First-principles data

Fe3CuBi4Te4 (space group Pm, No. 6) / HISS (remark: not the ground state) / largest local magnetic moment (spin contribution) 3.382 μ_B